Relaxed structures from a DFT study of Bi at the Σ19 (116)[1-10] symmetric tilt grain boundary in bcc Mo

They can include metastable forms and reference structures, such as a clean host or a free molecule. Learned potentials proposed many of the starting structures, and made any amorphous part.

A slab (BiMo107), relaxed in r2SCAN with the first 14 atoms held:
108
Lattice="4.4559 6.867 0 -4.4559 6.867 0 0 0 39.98" pbc="T T F"
Mo -1.113 6.954 18.646
Mo 3.343 6.954 18.646
Mo 1.115 4.88 19.193
Mo 1.115 11.747 19.193
Mo -1.113 2.616 19.312
Mo -1.113 9.483 19.312
Mo 1.115 2.745 20.704
Mo -1.113 4.949 20.741
Mo 1.115 9.612 20.704
Mo -1.113 11.816 20.741
Mo -3.341 7.062 21.288
Mo 1.115 7.062 21.288
Mo -1.113 2.389 22.086
Mo -1.113 9.256 22.086
Mo -1.113 4.185 6.5
Mo -1.113 11.052 6.5
Mo 1.115 1.94 6.999
Mo 1.115 8.807 6.999
Mo -1.113 6.53 7.423
Mo 3.343 6.53 7.423
Mo 1.115 4.44 7.795
Mo 1.115 11.307 7.795
Mo -1.113 2.321 8.275
Mo -1.113 9.188 8.275
Mo -3.341 7.009 8.815
Mo 1.115 7.009 8.815
Mo -1.113 4.849 9.397
Mo -1.113 11.715 9.397
Mo 1.115 2.681 9.897
Mo 1.115 9.548 9.897
Mo -1.113 7.368 10.406
Mo 3.343 7.368 10.406
Mo -3.341 5.196 10.884
Mo 1.115 5.196 10.884
Mo -1.113 3.017 11.396
Mo -1.113 9.884 11.396
Mo -3.341 7.716 11.907
Mo 1.115 7.716 11.907
Mo -1.113 5.554 12.44
Mo 3.343 5.554 12.44
Mo 1.115 3.393 12.954
Mo 1.115 10.26 12.954
Mo -1.113 8.081 13.436
Mo 3.343 8.081 13.436
Mo -3.341 5.922 13.975
Mo 1.115 5.922 13.975
Mo -1.113 3.749 14.469
Mo -1.113 10.616 14.47
Mo -3.341 8.436 14.959
Mo 1.115 8.436 14.959
Mo -1.113 6.27 15.511
Mo 3.343 6.27 15.511
Mo 1.115 4.116 16.023
Mo 1.115 10.983 16.023
Mo -1.113 1.904 16.448
Mo -1.113 8.771 16.448
Mo -3.341 6.63 17.088
Mo 1.115 6.63 17.088
Mo -1.113 4.503 17.547
Mo -1.113 11.371 17.549
Mo 1.115 2.262 17.933
Mo 1.115 9.129 17.933
Mo 1.115 4.639 22.43
Mo 1.114 11.506 22.43
Mo -1.113 6.749 22.877
Mo 3.343 6.75 22.875
Mo 1.115 2.024 23.544
Mo 1.114 8.891 23.544
Mo -1.113 4.241 23.956
Mo -1.113 11.106 23.962
Mo -3.342 6.392 24.459
Mo 1.115 6.391 24.459
Mo -1.113 8.553 25.03
Mo 3.342 8.552 25.035
Mo 1.116 3.87 25.508
Mo 1.113 10.737 25.508
Mo -1.114 6.044 26.005
Mo 3.342 6.043 26.002
Mo -3.341 8.202 26.544
Mo 1.113 8.202 26.544
Mo -1.114 3.512 27.024
Mo -1.114 10.376 27.049
Mo -3.34 5.675 27.541
Mo 1.113 5.675 27.541
Mo -1.114 7.831 28.067
Mo 3.342 7.832 28.08
Mo 1.121 3.139 28.578
Mo 1.107 10.006 28.578
Mo -1.114 5.313 29.086
Mo 3.342 5.318 29.092
Mo -3.344 7.496 29.573
Mo 1.116 7.496 29.573
Mo -1.114 2.821 30.071
Mo -1.114 9.655 30.133
Mo 1.114 4.977 30.586
Mo 1.114 11.844 30.586
Mo -1.114 7.109 31.134
Mo 3.342 7.123 31.161
Mo 1.085 2.451 31.681
Mo 1.142 9.318 31.681
Mo -1.114 11.472 32.142
Mo -1.114 4.558 32.209
Mo -3.33 6.641 32.571
Mo 1.102 6.641 32.571
Mo -1.114 2.061 32.971
Mo 1.137 4.283 33.458
Mo 1.091 11.15 33.458
Bi -1.114 8.724 33.653

A slab (BiMo108), relaxed in r2SCAN with the first 14 atoms held:
109
Lattice="4.4559 6.867 0 -4.4559 6.867 0 0 0 39.98" pbc="T T F"
Mo -1.113 6.954 18.646
Mo 3.343 6.954 18.646
Mo 1.115 4.88 19.193
Mo 1.115 11.747 19.193
Mo -1.113 2.616 19.312
Mo -1.113 9.483 19.312
Mo 1.115 2.745 20.704
Mo -1.113 4.949 20.741
Mo 1.115 9.612 20.704
Mo -1.113 11.816 20.741
Mo -3.341 7.062 21.288
Mo 1.115 7.062 21.288
Mo -1.113 2.389 22.086
Mo -1.113 9.256 22.086
Mo -1.113 4.17 6.501
Mo -1.113 11.037 6.501
Mo 1.115 1.927 7
Mo 1.115 8.794 7
Mo -1.113 6.516 7.424
Mo 3.343 6.516 7.424
Mo 1.115 4.426 7.796
Mo 1.115 11.293 7.796
Mo -1.113 2.308 8.276
Mo -1.113 9.175 8.276
Mo -3.341 6.996 8.816
Mo 1.115 6.996 8.816
Mo -1.113 4.836 9.398
Mo -1.113 11.703 9.398
Mo 1.115 2.668 9.898
Mo 1.115 9.536 9.898
Mo -1.113 7.356 10.407
Mo 3.343 7.356 10.407
Mo -3.341 5.184 10.885
Mo 1.115 5.184 10.885
Mo -1.113 3.006 11.396
Mo -1.113 9.873 11.396
Mo -3.341 7.705 11.908
Mo 1.115 7.705 11.908
Mo -1.113 5.544 12.441
Mo 3.343 5.544 12.441
Mo 1.115 3.383 12.954
Mo 1.115 10.25 12.954
Mo -1.113 8.072 13.437
Mo 3.343 8.072 13.437
Mo -3.341 5.914 13.975
Mo 1.115 5.914 13.975
Mo -1.113 3.741 14.47
Mo -1.113 10.608 14.47
Mo -3.341 8.428 14.959
Mo 1.115 8.428 14.959
Mo -1.113 6.263 15.511
Mo 3.343 6.263 15.511
Mo 1.115 4.11 16.024
Mo 1.115 10.976 16.024
Mo -1.113 1.898 16.448
Mo -1.113 8.765 16.448
Mo -3.341 6.626 17.088
Mo 1.115 6.626 17.087
Mo -1.113 4.5 17.548
Mo -1.113 11.367 17.548
Mo 1.115 2.258 17.934
Mo 1.115 9.125 17.933
Mo 1.115 4.636 22.433
Mo 1.115 11.505 22.432
Mo -1.112 6.748 22.875
Mo 3.342 6.748 22.875
Mo 1.115 2.021 23.544
Mo 1.115 8.888 23.542
Mo -1.113 4.237 23.96
Mo -1.113 11.104 23.96
Mo -3.341 6.388 24.461
Mo 1.115 6.386 24.461
Mo -1.114 8.547 25.033
Mo 3.344 8.547 25.033
Mo 1.115 3.864 25.513
Mo 1.115 10.731 25.511
Mo -1.114 6.038 26.002
Mo 3.344 6.038 26.002
Mo -3.341 8.196 26.547
Mo 1.115 8.193 26.537
Mo -1.113 3.509 27.029
Mo -1.113 10.376 27.029
Mo -3.341 5.673 27.538
Mo 1.115 5.668 27.541
Mo -1.115 7.825 28.078
Mo 3.345 7.825 28.078
Mo 1.115 3.123 28.599
Mo 1.115 9.996 28.575
Mo -1.112 5.302 29.09
Mo 3.342 5.302 29.09
Mo -3.341 7.459 29.597
Mo 1.115 7.475 29.562
Mo -1.114 2.781 30.092
Mo -1.112 9.648 30.092
Mo 1.115 4.973 30.597
Mo 1.115 11.807 30.573
Mo -1.116 7.114 31.166
Mo 3.346 7.114 31.166
Mo 1.115 2.431 31.712
Mo 1.115 9.288 31.657
Mo -1.107 4.568 32.152
Mo -1.118 11.435 32.152
Mo 1.115 6.724 32.537
Mo -3.341 6.618 32.63
Mo -1.135 2.16 33.042
Mo -1.091 9.027 33.042
Mo 1.115 4.25 33.465
Mo 1.115 11.053 33.474
Bi -3.341 8.467 34.811

A slab (BiMo107), relaxed in r2SCAN with the first 14 atoms held:
108
Lattice="4.4559 6.867 0 -4.4559 6.867 0 0 0 39.98" pbc="T T F"
Mo -1.113 6.954 18.646
Mo 3.343 6.954 18.646
Mo 1.115 4.88 19.193
Mo 1.115 11.747 19.193
Mo -1.113 2.616 19.312
Mo -1.113 9.483 19.312
Mo 1.115 2.745 20.704
Mo -1.113 4.949 20.741
Mo 1.115 9.612 20.704
Mo -1.113 11.816 20.741
Mo -3.341 7.062 21.288
Mo 1.115 7.062 21.288
Mo -1.113 2.389 22.086
Mo -1.113 9.256 22.086
Mo -1.113 4.032 6.532
Mo -1.113 10.6 6.45
Bi 3.343 6.644 6.77
Mo 1.212 2.137 6.924
Mo 1.018 9.004 6.924
Mo -1.113 6.526 7.436
Mo 1.134 4.46 7.807
Mo 1.096 11.328 7.807
Mo -1.113 2.336 8.325
Mo -1.113 9.116 8.379
Mo -3.319 6.999 8.856
Mo 1.094 6.999 8.856
Mo -1.113 11.691 9.338
Mo -1.113 4.852 9.383
Mo 1.102 2.677 9.884
Mo 1.128 9.544 9.885
Mo -1.113 7.35 10.431
Mo 3.343 7.346 10.378
Mo -3.339 5.192 10.891
Mo 1.113 5.193 10.891
Mo -1.113 3.013 11.399
Mo -1.113 9.888 11.406
Mo -3.343 7.714 11.924
Mo 1.117 7.714 11.924
Mo -1.113 5.55 12.429
Mo 3.343 5.554 12.428
Mo 1.116 3.389 12.947
Mo 1.114 10.256 12.947
Mo -1.113 8.07 13.444
Mo 3.343 8.074 13.427
Mo -3.346 5.919 13.981
Mo 1.121 5.919 13.981
Mo -1.113 3.743 14.47
Mo -1.113 10.609 14.469
Mo -3.343 8.433 14.964
Mo 1.117 8.433 14.964
Mo -1.113 6.269 15.507
Mo 3.343 6.266 15.508
Mo 1.114 4.111 16.024
Mo 1.116 10.978 16.024
Mo -1.113 1.899 16.445
Mo -1.113 8.77 16.448
Mo -3.341 6.628 17.09
Mo 1.115 6.628 17.09
Mo -1.113 4.5 17.55
Mo -1.113 11.37 17.546
Mo 1.115 2.261 17.934
Mo 1.115 9.128 17.934
Mo 1.115 4.636 22.432
Mo 1.115 11.503 22.432
Mo -1.113 6.748 22.876
Mo 3.343 6.749 22.876
Mo 1.115 2.021 23.544
Mo 1.115 8.888 23.544
Mo -1.113 4.238 23.96
Mo -1.113 11.105 23.96
Mo -3.341 6.387 24.46
Mo 1.115 6.387 24.46
Mo -1.113 8.546 25.034
Mo 3.343 8.546 25.033
Mo 1.115 3.865 25.512
Mo 1.115 10.732 25.512
Mo -1.113 6.036 26.004
Mo 3.343 6.036 26.004
Mo -3.341 8.194 26.545
Mo 1.115 8.194 26.545
Mo -1.113 3.506 27.028
Mo -1.113 10.373 27.029
Mo -3.341 5.668 27.539
Mo 1.115 5.668 27.539
Mo -1.113 7.828 28.076
Mo 3.343 7.828 28.076
Mo 1.115 3.129 28.585
Mo 1.115 9.996 28.585
Mo -1.113 5.307 29.096
Mo 3.343 5.307 29.096
Mo -3.341 7.479 29.575
Mo 1.115 7.479 29.575
Mo -1.113 2.791 30.085
Mo -1.113 9.658 30.085
Mo 1.115 4.958 30.584
Mo 1.115 11.825 30.584
Mo -1.113 7.118 31.167
Mo 3.343 7.118 31.166
Mo 1.115 2.43 31.706
Mo 1.115 9.297 31.706
Mo -1.113 4.55 32.185
Mo -1.113 11.417 32.185
Mo -3.341 6.638 32.557
Mo 1.115 6.638 32.557
Mo -1.113 2.055 32.983
Mo -1.113 8.922 32.983
Mo 1.115 4.292 33.48
Mo 1.115 11.159 33.48
